Simulation summary

1. ZrTi (P-3m1): r2SCAN calculated band gap 0.00 eV